{"compound": "SnSi2Se6", "space_group": "C2/c", "method": "hybrid DFT (HSE06)", "volume [Å3/atom]": 28.4}